We ran LAK on r2SCAN geometries on an O vacancy holding one H (charge 0; as H on metal; the missing O was bonded to 1 In, 1 Ga and 2 Zn; nearest metals Ga at 1.9 Å, Zn at 2.4 Å, Zn at 2.5 Å, In at 2.9 Å and Ga at 3.4 Å) in amorphous InGaZnO4 (cooled at 270 K/ps) (remark: not checked against measurements; a learned potential made the glass; this form is never the stable one in HSE06) and found that its standard deviation of the whole ESR pattern from In, Ga and H hyperfine splittings is 680.1 mT, its standard deviation of the whole ESR pattern from In, Ga and H hyperfine splittings (without the nucleus that adds most) is 8.2 mT and its participation ratio of the spin (as a share of a cell of about 170 atoms) is 0.028.